Calculated properties

amorphous HfO2 surface with an OH density of 6.7 nm⁻², bis(cyclopentadienyl)dimethylhafnium adsorbed on a full inhibitor layer of butanethiol (bound by BuSH + OH* → C4H9S* + H2O; 3.3 per nm²), 1.19 nm² cell
functional: r2SCAN+rVV10
remark: one patch of a glass that a learned potential made
shortest distance from the molecule's Hf to an inhibitor's H: 3.25 Å
Hf height of the precursor above the pristine layer's top heavy atom: 1.2 Å
net Bader charge of the adsorbed molecule: 0.01 e

pristine W(110), (cyclopentadienyl)trimethoxohafnium adsorbed on a full inhibitor layer of (dimethylamino)trimethylsilane (bound by SiMe3(NMe2) → SiC5H14N* + ½ H2; 2.0 per nm²), 1.48 nm² cell
functional: r2SCAN+rVV10
shortest distance from the molecule's Hf to an inhibitor's H: 3.12 Å
Hf height of the precursor above the pristine layer's top heavy atom: 1.5 Å
net Bader charge of the adsorbed molecule: -0.02 e

bare Cu(111), tetrakis(dimethylamido)hafnium adsorbed on a full inhibitor layer of 3-hexyne (bound by hexyne → C6H9* + ½ H2; 2.7 per nm²), 1.48 nm² cell
functional: r2SCAN+rVV10
shortest distance from the molecule's Hf to an inhibitor's H: 3.12 Å
Hf height of the precursor above the pristine layer's top heavy atom: 2.9 Å
net Bader charge of the adsorbed molecule: 0.02 e